compound; space group; case; theory; remark; result
Au8SeF6; R-3; -; r2SCAN+D3(BJ)-ATM; -; theoretical Eg 0.0 eV
CaZr2TeO8; Cmmm; +3% (001) biaxial strain, out-of-plane dimension fixed; PBEsol; without LO-TO splitting; ω_max(Γ) 700 cm-1